| compound | case | functional | remark | result |
|---|---|---|---|---|
| In-Ga-Zn oxide (amorphous, 10:1:1 metal atomic ratio) | In atom (bonded to 5 O; 3.85 Å from the defect) at interstitial H (charge -1; as a hydroxyl; nearest metals In at 2.4 Å, In at 2.7 Å, In at 2.8 Å, Ga at 2.9 Å and In at 3.4 Å) | r²SCAN | such values missed their lab check, which had only other elements; a learned potential made the glass; the structure isn't a minimum in HSE06; it may ionize in a larger cell; metals trap two of the electrons, and in HSE06 such forms are almost never as stable as charge +1; includes a lasting rearrangement of the glass | ¹¹⁵In quadrupolar coupling constant C_Q -190 MHz; ηQ 0.76 |
| elementary step *SiH3Cl → *SiH2Cl + *H on Si-terminated C54-TiSi2(111) in the presence of 1.7 preadsorbed C6H6 per nm² | supercell area of 1.82 nm² | optB88-vdW//rev-vdW-DF2 | the same calculation in rev-vdW-DF2 missed its lab check on clean surfaces' barriers | transition-state energy relative to the separately adsorbed products 0.54 eV; ETS relative to the gas-phase reactant -0.50 eV |
| non-crystalline WO3 | reaction W-O + NH3 → W-NH2 + H-O of one molecule with one W-O bond, at a representative 1.69 Å bond between W and O, attacked W bonded to 6 O, the O that leaves bonded to 1 W | r²SCAN on r²SCAN+rVV10 geometries | the same calculation in r2SCAN+rVV10 missed its lab check on reaction energies; a learned potential made the glass; its cells are open ones, with large voids; the search is unsure in glasses with a metal; the attacked bond doesn't fully break | energy of reaction from the separated gas molecule and glass, negative when energetically favored 0.27 eV |
| α-quartz SiO2(0001) with 9.7 geminal silanols per nm² | etch step (*O)SiF3 + HF(g) + HF(g) → *OH + HF(g) + SiF4(g) (HF breaking the last Si-O back bond, with a second HF as the proton's relay; once the site has reacted with 1 HF), 1.44 nm² cell | ωB97M-V//r²SCAN+rVV10 | not checked against measurements | E_ads of both molecules together before reaction (negative if bound) -0.97 eV |
| 3C-SiC (F-43m) with Mg on 3.12% of the C sites (1.5×10²¹ cm⁻³) | periodic array of neutral dopants, at the undoped r2SCAN lattice, site symmetry 3m, no spin-orbit coupling | TASK on r²SCAN geometries | not checked against measurements; another form is close in energy, and other methods may prefer it | band velocity relative to the undoped band's, corrected for the dopant array's band folding, valence band, at the level one hole per dopant would reach 0.93; retained unfolding weight (valence band, at the level for 1 hole per dopant) 72 %; Mg share of the valence band at the Fermi level for one hole per dopant 0.2 %; undoped valence-band weight on the to-be-substituted atom at EF for a hole density equal to the dopant density 2.3 % |
| Bi at the Σ13 (431)[-111] symmetric tilt grain boundary in bcc Mo | one solute atom per 1.01 nm² | PBEsol | only its sign in r2SCAN was checked against measurements | Rice-Wang change in work of separation per solute atom, solute at its most stable site on either fracture surface (negative if embrittling) -3.16 eV |
| regular Si–Si bond with a single additional H atom, near the SiO2/Si-strained Si0.75Ge0.25(001) interface | 1.5 Å deep in Si0.75Ge0.25, measured from interface 1 | HISS | one site in one model; the passivant doesn't stay bonded at the defect; the defect moves or rebonds away from this site; not checked against measurements | E_pass (vs. H2 molecules, EF at Si0.75Ge0.25 midgap, exothermic if negative) 0.27 eV |
| pristine In0.5Ga0.5As (110) facet | C atom (bonded to O and 2 C; one of 2 alike) of intact adsorbed acetylacetone (enol), surface coverage 0.69 nm⁻² | r²SCAN on r²SCAN+rVV10 geometries | the alloy is an ordered stand-in | Bader charge on C in the ground state 0.59 e |